Simulation summary

InGaZnO4 (amorphous, low density, 5.53 g/cm³), In atom (bonded to 5 O at 2.07 to 2.39 Å), defect-free, melt-quenched sample 5 by r2SCAN with semicore states (remark: such values missed their lab check, which had only other elements; a learned potential made the glass; the sign means little, as η is near 1) -> C_Q(¹¹⁵In) 204 MHz